| crystal | space group | system | functional | remark | result |
|---|---|---|---|---|---|
| alpha-quartz SiO2 | P3221 | Ge on Si's site next to interstitial H, in its lowest form at each charge | DFT-HSE06 | not checked against measurements | (+1/-1) charge transition level above the VBM at -1.5% hydrostatic volume change 4.675 eV; (+1/-1) charge transition level above the VBM at +1.5% hydrostatic volume change 4.560 eV; (+1/-1) charge transition level above the VBM at -2% biaxial strain in the (001) plane 4.792 eV; (+1/-1) charge transition level above the VBM at +2% biaxial strain in the (001) plane 4.443 eV; CTL (+1/-1) from the valence band edge at -1% strain, [100] uniaxial loading, most favourable orientation 4.643 eV; CTL (+1/-1) from the valence band edge at +1% strain, [100] uniaxial loading, most favourable orientation 4.563 eV |
| a-InGaZnO4 with 6.9 surface OH sites per nm² | - | band of the bend of OH bonded to Ga and In (the 2nd highest in wavenumber of 4 such; one mode per cell) at the reacting site before the step O-H* + MoO2Cl2 → O-MoO2Cl* + HCl, simulation cell of 1.2 nm² | r2SCAN+rVV10 | not checked against measurements; one small patch, and a learned potential made the glass | infrared intensity per cell for polarization perpendicular to the surface 8.2 km/mol |
| heavily arsenic-doped GaN (P63mc, 6.25% of the nitrogen replaced, 2.7×10²¹ dopant atoms/cm³) | - | neutral dopants on a regular lattice, r2SCAN cell of the dopant-free crystal, SOC off | DFT-r2SCAN | not checked against measurements | doping-induced conduction band edge shift (aligned at the host cores) 0.040 eV; Bloch spectral weight of the CB edge 86 %; As contribution to the conduction band minimum 0.9 % |
| Ir(111)-(2×2)-O (θ = 1/4, fcc sites) | - | C atom (bonded to 3 H and Si; one of 2 alike) of intact adsorbed SiMe2Cl2, surface coverage 0.98 nm⁻² | r2SCAN ΔSCF on r2SCAN+rVV10 geometries | its lab check passed, but had no case like this; at best metastable, as a reacted form is lower | binding energy of the C 1s photoemission line (zero at the Fermi level, calibrated using one measured line) 284.05 eV |
| clean Cu(100) surface | - | F atom (in F3S, which has no bond to the surface; bonded to S; one of 3 alike) of reacted SF6 (split into F3S (with no bond to the surface) and 3 × F (on Cu)), surface coverage 0.99 nm⁻² | PBEsol ΔSCF on r2SCAN+rVV10 geometries | not checked against measurements; other products may be lower; a charge-transfer final state, so the main line may lie higher | BE(F 1s) + Φ(adsorbate-free surface) − BE(F 1s, F bonded to S in SF6 gas) -2.84 eV |
| aqueous-phase ligand substitution [HfCl3(H2O)4]⁺ + Cl⁻ → [HfCl4(H2O)2] + 2 H2O | - | - | ωB97M-V/C-PCM//B3LYP-D4 with no outer waters | the same calculation in ωB97M-V/SMD missed its lab check | log K for binding at 25 °C 7.6 |
| aqueous oxidation of the Si-Si bond of SiH(OSiH3)2-SiH3 (a cluster model of silicon's native oxide) by ClO⁻ | - | stepwise oxidative pathway, 1 M etchant, 3 added explicit waters | ωB97M-V/SMD//B3LYP-D4 | this method missed its lab check | complexation free energy at 25 °C (reactant complex minus separated reactants) 32.2 kJ/mol; Gibbs free energy change at 25 °C from the separated reactants to transition state 1 (Si-O bond-forming step) 35.3 kJ/mol; ΔGIM relative to the sum of the isolated reactants (adduct intermediate, T = 25 °C) 18.2 kJ/mol; Gibbs energy of the second transition state relative to the separated reactants (Si-O forms, Si-Si breaks and O-Cl breaks, 25 °C) 33.7 kJ/mol; relative Gibbs energy of the post-reaction complex (25 °C, separated reactants as zero) -499.3 kJ/mol |
| reaction Ru(acac)3* → Ru(acac)2* + acac* on Al-terminated RuAl(100) precovered with 1.9 CH3CH(CH2)CH3 per nm² | - | 1.61 nm² cell, acac: acetylacetonate | harmonic transition-state theory on optB88-vdW//rev-vdW-DF2 | the same calculation in rev-vdW-DF2 missed its lab check on clean surfaces' barriers; a lower path may have been missed; any barrier to entering the layer is left out; no saddle, and the path may rise further; may be too fast, as any rise to the separated fragments isn't counted | log₁₀ of the reaction probability per gas-surface collision at 300 °C, without blocking by the layer 0.0 |
| gas-phase reaction Al(CH3)(NH2)Cl + NH3 → Al(NH2)2Cl + CH4 | - | - | PBE0-D3(BJ)//ωB97X-D3(BJ) | the same calculation in ωB97M-V missed its lab check on activation energies | ΔH‡ (298 K, singlet path, vs. separated reactants) 21.4 kJ/mol |
| Si vacancy near the SiO2/4H-SiC interface on the polar faces (model 3) | - | in 4H-SiC at 0.6 Å from interface 1, the Si-face (0001) side contacting SiO2, (3C, 1O)-coordinated site | DFT-r2SCAN | one site in one model; shallow levels aren't counted; the defect moves or rebonds away from this site; includes a wider rearrangement of the stack; its rebonding leaves an atom further out short of a bond; a broken-symmetry spin state | stable charge state in the p-type limit (EF at the top of the 4H-SiC valence band) 2 e; stable charge state at the CBM of 4H-SiC -3 e |
| monoclinic ZrO2 | P21/c | Mg on Zr's site next to Ti on Zr's site, charge 0, atom: O with 1 O at 1.50 Å, 1 Mg at 2.04 Å and 1 Zr at 2.22 Å, 2.0 Å from the defect | PBEsol ΔSCF on r2SCAN geometries | such values missed their lab check; less sure, as charge may have moved towards the hole | O 1s core-level shift relative to the same site in the perfect crystal 2.07 eV; O 1s BE shift referenced to the mean over O sites in the pristine host 1.84 eV |
| vacant O site near the amorphous SiO2/monolayer MoS2 interface | - | layer: amorphous SiO2, distance from interface 2: 3.2 Å, bonded atoms: 2 Si | HSE06+D3(BJ) | one site in one model; one charge is only metastable; this method missed its lab check; includes rebonding | vertical charge transition level (+1 → 0, at the charge-+1 geometry) above the valence band edge of monolayer MoS2 1.27 eV; relaxation energy after the vertical transition from charge +1 to 0 2.27 eV; 1D configuration coordinate offset ΔQ, charge states +1/0 5.0 amu^½ Å |